When a (10-10) slab of trigonal Ti2ZrN3 (P-3m1) (10.6 Å thick) is calculated with LDA (remark: doubtful: it includes the strain energy of another functional's geometry), the E_surf is 3.07 J/m2.